L21 FeCo2Si by WC (remark: doubtful) => DOS within ~0.2 eV of EF 0.907 states/eV per atom, spin polarization near the Fermi level -58.54 %
tetragonal CuAlO2 (copper(I) aluminate) (space group I-42d, tetragonal) by GGA-PBEsol (remark: doubtful) => DOS within ~0.2 eV of EF 0.099 states/eV per atom
Ga4P3N (space group P-43m) by LDA (remark: doubtful) => DOS within ~0.2 eV of EF 0.028 states/eV per atom
h-zirconium ruthenium phosphide (space group P-62m, hexagonal) by r²SCAN => DOS within ~0.2 eV of EF 0.596 states/eV per atom